Calculated properties

According to r2SCAN+rVV10, Ba2LuInSe5 (Cmc21) (at 600 K) has a median group velocity vg of the heat carriers in the most thermally resistive direction of 1.3 km/s and a median relaxation time τ of the heat carriers in the most thermally resistive direction of 11 ps.
At the DFT-r2SCAN level, MoPt (Pmma) (at 600 K) shows a median heat-carrier speed in the most thermally conductive direction of 1.9 km/s and a median relaxation time τ of the heat carriers in the direction of maximum thermal conductivity of 5.4 ps.
At the DFT-r2SCAN level, MgAlB14 (Imma) (at 300 K) shows a median heat-carrier speed in the most thermally conductive direction of 5.7 km/s and a median relaxation time τ of the heat carriers in the direction of maximum thermal conductivity of 4.8 ps.
According to DFT-r2SCAN, matlockite-type SmOCl (at 300 K) has a median group velocity vg of the heat carriers in the most thermally resistive direction of 1.5 km/s and a median relaxation time τ of the heat carriers in the most thermally resistive direction of 9.5 ps.